First-principles data

Formula & Space group & Case & Functional & Remark & Result & measured \\
\hline
Ba$_5$SrSO$_5$ & No. 8 & - & HSE06 & - & calculated band gap 3.77 eV & - \\
GaAl$_2$P$_2$As & No. 119 & substitutional Pb on the Al site ($\mathrm{Pb_{Al}}$), 10% Pb & DD-PBE0 & - & calculated largest gap near E$_F$ 1.165 eV; calculated HOMO-LUMO energy gap ΔE$_{HL}$ 0.533 eV; net spin magnetization integrated over the cell 1 μ_B; maximum atom-resolved spin moment 0.109 μ_B & - \\
wadsleyite-type Zn$_2$SiO$_4$ & - & - & GW (G0W0 from r2SCAN) & - & calculated largest gap near E$_F$ 4.667 eV; calculated HOMO-LUMO energy gap ΔE$_{HL}$ 4.667 eV & Zn2SiO4 (willemite, R-3): band gap 5.4 eV \\
Sr$_2$Ir$_3$CuGa$_4$ & No. 115 & - & OFR2 & - & density of states N(E) averaged over approximately E$_F$ ± 0.4 eV 0.453 states/eV per atom & - \\
TaNi$_4$Al$_5$ & No. 123 & - & HSE06 & doubtful: it includes the strain energy of another functional's geometry & formation energy per atom -0.65 eV/atom & - \\
IrPt$_2$Al$_3$ & No. 139 & neutral vacant Al site ($\mathrm{Va_{Al}}$) (next to 4 Al, 4 Ir and 4 Pt), 24-atom cell, from the pure elements & OFR2 & doubtful: it includes the strain energy of another functional's geometry & E$_{form}$ 1.89 eV & - \\
SrVO3 & P21/m & Sb substituting for V, 1 in 6 & r2SCAN & - & cell parameter a 6.020 Å; unit cell dimension b 3.971 Å; cell length c 6.919 Å; mean dopant–neighbour distance over the 5 closest atoms 2.140 Å; lattice volume change on a per-atom basis 1.925 % & - \\
BiTeO$_4$ & No. 1 & substitutional Se on the Te site ($\mathrm{Se_{Te}}$) (3-fold site), 1 in 8 & r2SCAN & - & cell parameter a 5.609 Å; unit cell dimension b 7.021 Å; cell length c 9.975 Å; mean dopant–neighbour distance over the 3 closest atoms 1.731 Å; lattice volume change on a per-atom basis 0.173 % & - \\
Y2LuScO6 & P-6m2 & (11-20) surface, 3.6 Å film & HSEsol+SOC & - & calculated band gap 4.62 eV & - \\
Mn$_4$Co$_3$Ni & No. 123 & neutral Co antisite on the Mn site ($\mathrm{Co_{Mn}}$) (next to 4 Co and 4 Ni), 32-atom cell & PBEsol & - & density of states N(E) averaged over approximately E$_F$ ± 0.4 eV 0.963 states/eV per atom; DOS spin polarization near E$_F$ 34.32 %; net spin magnetization integrated over the cell 64.83 μ_B; maximum atom-resolved spin moment 3.120 μ_B & - \\
CsMnBr3 & P63/mmc & neutral Br vacancy, 30-atom cell & r2SCAN & not the ground state & net spin magnetization integrated over the cell 29 μ_B; maximum atom-resolved spin moment 4.491 μ_B & - \\
Ta$_2$W$_2$Mo$_3$P$_7$ & No. 156 & - & AM05 & - & density of states N(E) averaged over approximately E$_F$ ± 0.4 eV 0.356 states/eV per atom & - \\
BaMnAs$_2$O$_8$ & No. 12 & - & OFR2 & not the ground state & maximum atom-resolved spin moment 2.671 μ_B & - \\
Ba$_3$Sr$_4$(101) & No. 139 & 9.5 Å film & PBEsol & - & E$_{surf}$ 0.40 J/m2 & - \\
Ni3AuZn2 & P4/mmm & (101) surface, 8.0 Å film & rMS-RPBEl & - & density of states N(E) averaged over approximately E$_F$ ± 0.2 eV 0.617 states/eV per atom & - \\
ordered Hg$_{0.75}$Zn$_{0.25}$S & - & (010)-cut slab, about 8 Å thick (on the ordered crystal's own axes), with Te for the outermost S & HSE06 & - & electron affinity χ 3.77 eV & - \\
Mg$_3$La$_4$Ge(110) & No. 123 & 8.3 Å film & HSE12s & doubtful: it includes the strain energy of another functional's geometry & E$_{surf}$ 0.81 J/m2 & - \\
Co3NiAl3 & R3m & (11-20) surface, 6.6 Å film & PET-OMat-S (machine-learned potential) & - & E$_{surf}$ 1.64 J/m2 & - \\
MoVTe4 & Cm & sheet, 1 layer & HSE06+D3(BJ) & doubtful & density of states N(E) averaged over approximately E$_F$ ± 0.2 eV 0.254 states/eV per atom & - \\
Ti$_5$Ru$_6$Al & No. 71 & neutral Ti antisite on the Ru site ($\mathrm{Ti_{Ru}}$) (next to 2 Al and 6 Ti), 24-atom cell & HSE06 & doubtful: the average over energy may be far from the value at the Fermi level itself, and can even change the other way & density of states N(E) averaged over approximately E$_F$ ± 0.4 eV 0.298 states/eV per atom & - \\
ordered SnS$_{0.5}$SeTe$_{0.5}$ & No. 12 & - & PBEsol & - & calculated HOMO-LUMO energy gap ΔE$_{HL}$ 0.000 eV & - \\
fergusonite-type CaMoO$_4$ & - & substitutional Sc on the Mo site ($\mathrm{Sc_{Mo}}$), 1 in 4 & HSE06 & - & ΔE$_{sub}$ 4.28 eV & - \\
HfAuAl(11-20) & No. 187 & 6.6 Å film & r2SCAN & - & average nearest-neighbor distance ⟨d$_{NN}$⟩ 2.681 Å; slab thickness between the outermost nuclei 4.800 Å; minimum nearest-neighbour distance 2.520 Å & - \\
PtCu$_5$Ni & No. 1 & - & LDA & - & density of states N(E) averaged over approximately E$_F$ ± 0.4 eV 0.543 states/eV per atom & - \\
La$_2$Zr$_2$BiSb & No. 42 & - & PBEsol & - & single-crystal elastic constant C33 127.3 GPa; single-crystal elastic constant C44 29.37 GPa; Poisson's ratio (Hill) 0.314; longitudinal wave speed c$_L$ in a polycrystal 3.856 km/s; polycrystalline shear wave velocity 2.007 km/s; θ$_D$ from elastic constants 221.1 K & - \\
TaMn2Al & Fm-3m & - & r2SCAN & doubtful & volume per atom 14.4 A^3/atom & - \\
Mo8C3P & P422 & - & PET-OMat-S (machine-learned potential) & - & formation energy per atom 0.09 eV/atom & - \\
BaLaTe2 & P63/mmc & neutral La vacancy, 32-atom cell & r2SCAN-L & - & density of states N(E) averaged over approximately E$_F$ ± 0.4 eV 0.462 states/eV per atom & - \\
CuAlSeTe(010) & No. 9 & 16.3 Å film & BLYP & - & electron affinity χ 3.46 eV & - \\
Mg$_2$LaInSi(100) & No. 107 & 4.4 Å film & mBEEF & - & work function Φ 3.39 eV & - \\
CdS & P42/mnm & (001) surface, 10.4 Å film & HISS & - & electron affinity χ 3.84 eV & CdS (P63mc): electron affinity 4.6 eV \\
Zr$_2$MoCu(110) & No. 123 & 7.1 Å film & r2SCAN & - & average nearest-neighbor distance ⟨d$_{NN}$⟩ 2.777 Å; slab thickness between the outermost nuclei 4.677 Å; minimum nearest-neighbour distance 2.743 Å & - \\